Calculated properties

Formula; Space group; Case; Functional; E_f(H_i⁺, E_F = E_VBM) [eV]
tetradymite-type Bi2Te2Se; R-3m; interstitial hydrogen atom; r2SCAN+rVV10, against HSE06's band edges; 1.12